GaAlSb2 (P-4m2), Na on Ga's site, an ordered alloy by DD-RSH-CAM (remark: a further charge may be stable) -> highest stable charge 0.00 e, lowest stable charge -2 e